Simulation summary

## Mg₃Pt₁₂Bi (space group P4/mmm, No. 123), substitutional silver on the platinum site (Ag_Pt) (site 3 of 5), 1 in every 24 substituted
DFT (r2SCAN) results
substitution energy: 0.60 eV

## enargite-type Cu₃PSe₄, substitutional platinum on the copper site (Pt_Cu) (site 2 of 2), 1 in every 12 substituted
MACE-MPA-0 (machine-learned potential) results
substitution energy: 0.63 eV

## Ru₄Zn₂GaGe (space group P4/mmm, No. 123), substitutional aluminum on the germanium site (Al_Ge), 1 in every 4 substituted
DFT-PBEsol results
substitution energy: -0.34 eV

## Sr₂Au₄Al₃Ge (space group P4̄m2, No. 115), substitutional silicon on the germanium site (Si_Ge), 1 in every 4 substituted
PET-MAD-S 1.6 (machine-learned potential) results
substitution energy: 0.03 eV

## ilmenite MgTiO₃, substitutional tin on the titanium site (Sn_Ti), 1 in every 8 substituted
SevenNet-l3i5 (machine-learned potential) results
substitution energy: 4.76 eV

## Y3AlN (space group Pm-3m), Zn substituting for Al, 1 in 7
r2SCAN+rVV10 results
substitution energy: 0.51 eV

## Y₂Ru₃CoSi₄ (space group P4̄m2, No. 115), substitutional iron on the cobalt site (Fe_Co), 1 in every 4 substituted
DFT-PBEsol results
substitution energy: 0.36 eV

## wurtzite-stannite Cu₂ZnGeS₄ (space group Pmn2₁, No. 31), substitutional iodine on the sulfur site (I_S) (site 1 of 3), 1 in every 16 substituted
r2SCAN+D3(BJ) results
remark: doubtful: it includes the strain energy of another functional's geometry
substitution energy: 1.94 eV

## Mg2ScZn (space group P4mm), Al substituting for Zn, 1 in 8
optB88-vdW results
remark: doubtful: it includes the strain energy of another functional's geometry
substitution energy: 0.10 eV

## Sc₆MoAs₂ (space group P6̄2m, No. 189), substitutional manganese on the scandium site (Mn_Sc) (12-fold site), 1 in every 18 substituted
SevenNet-l3i5 (machine-learned potential) results
substitution energy: 0.52 eV

## Nb₄O₅ (space group P4₂/nmc, No. 137), substitutional copper on the niobium site (Cu_Nb), 1 in every 16 substituted
r2SCAN+SOC results
remark: doubtful: it includes the strain energy of another functional's geometry
substitution energy: 3.51 eV

## NiAg₂Cu₅ (space group Pmmm, No. 47), substitutional zinc on the copper site (Zn_Cu) (next to 2 Ag and 10 Cu), 1 in every 20 substituted
DFT (LDA) results
remark: doubtful: it includes the strain energy of another functional's geometry
substitution energy: -0.43 eV

## La₂Pt₄Ga₃Si (space group C222, No. 21), substitutional germanium on the gallium site (Ge_Ga) (5-fold site), 1 in every 9 substituted
DFT-PBEsol results
substitution energy: -0.10 eV

## alpha-Zn3P2 (space group P42/nmc), Bi substituting for Zn (site 3 of 3), 1 in 24
DFT (LDA) results
remark: doubtful: it includes the strain energy of another functional's geometry
substitution energy: 1.98 eV

## MgTe (space group R3m, No. 160), substitutional bismuth on the tellurium site (Bi_Te) (site 1 of 3), 1 in every 21 substituted
vdW-DF-C09 results
remark: doubtful: it includes the strain energy of another functional's geometry
substitution energy: 2.76 eV

## ferroelectric LiTaO₃ (space group R3c, No. 161), substitutional cadmium on the lithium site (Cd_Li), 1 in every 8 substituted
r2SCAN+D3(BJ) results
substitution energy: 4.26 eV

## Mg₂Hg₄Se₃Te₃ (space group P1, No. 1), substitutional cadmium on the mercury site (Cd_Hg) (site 3 of 4), 1 in every 12 substituted
hybrid DFT (HSE06) results
remark: doubtful: it includes the strain energy of another functional's geometry
substitution energy: -0.77 eV

## L12 Ni₃Ge (space group Pm3̄m, No. 221), substitutional cadmium on the germanium site (Cd_Ge), 1 in every 8 substituted
DFT (r2SCAN) results
substitution energy: 1.86 eV

## LiC2HO2 (space group P-1), N substituting for O (site 2 of 2), 1 in 16
r2SCAN+D3(BJ) results
remark: doubtful: the cell isn't fully relaxed
substitution energy: 4.30 eV

## Ni2GeO4 (space group Fd-3m), Cl substituting for O, 1 in 32
hybrid DFT (HSE06) results
remark: doubtful: it includes the strain energy of another functional's geometry
substitution energy: 4.19 eV

## ordered AlP₀.₂₅As₀.₇₅ (space group P4̄m2, No. 115), substitutional beryllium on the aluminum site (Be_Al) (next to 4 As), 1 in every 16 substituted
DFT-PBEsol results
substitution energy: 1.27 eV

## K₂LiSb (space group Cmcm, No. 63), substitutional sodium on the lithium site (Na_Li), 1 in every 8 substituted
DFT-PBEsol results
substitution energy: 0.42 eV

## Ti5Ta (space group P-62m), Hf substituting for Ta, 1 in 6
DFT (r2SCAN) results
substitution energy: -0.15 eV

## cubic Zn₃N₂, substitutional copper on the zinc site (Cu_Zn), 1 in every 24 substituted
MACE-MPA-0 (machine-learned potential) results
substitution energy: 0.72 eV

## Hf₃Zr₄N₇ (space group R3, No. 146), substitutional carbon on the nitrogen site (C_N) (site 2 of 3), 1 in every 14 substituted
DFT (r2SCAN) results
substitution energy: 1.26 eV

## VIr₄Ga₃ (space group C2/m, No. 12), substitutional mercury on the gallium site (Hg_Ga) (next to 8 Ir and 4 V), 1 in every 12 substituted
DFT (r2SCAN) results
remark: doubtful
substitution energy: 2.33 eV

## Ca₄Sn₂N (space group I4₁/amd, No. 141), substitutional oxygen on the nitrogen site (O_N), 1 in every 4 substituted
DFT (LDA) results
substitution energy: -3.26 eV

## PdCu3N (space group Pm-3m), C substituting for N, 1 in 8
DFT-PBEsol results
substitution energy: 0.59 eV

## ZrPd₂Sb (space group P6₃/mmc, No. 194), substitutional gallium on the antimony site (Ga_Sb), 1 in every 8 substituted
vdW-DF3-opt2 results
substitution energy: -0.40 eV

## Ta₂PdS₆ (space group C2/m, No. 12), substitutional nitrogen on the sulfur site (N_S) (site 2 of 3), 1 in every 18 substituted
MS0 results
remark: doubtful: it includes the strain energy of another functional's geometry
substitution energy: 1.99 eV

## Zr3CN2 (space group P-6m2), Si substituting for C, 1 in 6
MACE-MPA-0 (machine-learned potential) results
substitution energy: 3.02 eV

## Sr₃SiO₅ (space group P4/ncc, No. 130), substitutional bismuth on the strontium site (Bi_Sr) (6-fold site), 1 in every 12 substituted
hybrid DFT (HSE06) results
substitution energy: 5.91 eV